Simulation summary

| compound | space group | theory | E_form [eV atom⁻¹] |
|---|---|---|---|
| LaPtAl3 | I4mm, no. 107 | r²SCAN | -0.9 |
| La4Ga6O15 | Ima2, no. 46 | HSE | -2.6 |